Computed values

r2SCAN predicts that calcium-ferrite-type CaGa2O4 (space group Pnma) has a hole mass (along c) of 2.6 m_e, a hole mass (along b) of 5.2 m_e and a hole mass (along a) of 12 m_e.

r2SCAN gives Ac<sub>2</sub>CuOsO<sub>8</sub> (space group P-1, No. 2) a hole mass (at 15° from the normal to the ab plane) of 0.89 m_e, a hole mass (at 18° from [1−10]) of 2.8 m_e and a hole mass (at 12° from [110]) of 4.0 m_e.

r2SCAN predicts that BeInF5 (space group C2/c) has a hole mass (at 12° from a) of 3.0 m_e, a hole mass (at 12° from the normal to the ab plane) of 5.8 m_e and a hole mass (along b) of 7.2 m_e.

r2SCAN gives EuSc3(BO3)4 (space group C2/c) a hole mass (along b) of 2.1 m_e, a hole mass (at 2° from a) of 5.8 m_e and a hole mass (at 2° from the normal to the ab plane) of 11 m_e.

r²SCAN+U gives KCuVCl<sub>5</sub> (space group C2/c, No. 15) a hole mass (along b) of 1.7 m_e, a hole mass (at 16° from [101]) of 2.1 m_e and a hole mass (at 9° from [10−1]) of 4.3 m_e.

r²SCAN+rVV10 predicts that C<sub>13</sub>H<sub>8</sub>Cu<sub>2</sub>N<sub>3</sub>O<sub>4</sub> (space group Cc, No. 9) has a hole mass (along a) of 2.4 m_e.

r²SCAN+rVV10 predicts that C<sub>8</sub>H<sub>14</sub>O<sub>4</sub> (space group P2<sub>1</sub>/c, No. 14) has a hole mass (along [101]) of 1.2 m_e and a hole mass (along b) of 44 m_e.

r2SCAN gives Zn5In2S8 (space group I-4m2) a hole mass (in the ab plane) of 1.2 m_e and a hole mass (along c) of 1.1 m_e.